DFT results

Compound & Symmetry & Theory & Formation energy [eV/atom] \\
\hline
Hf4B2N3 & P-3m1 & DFT-r2SCAN & -1.60 \\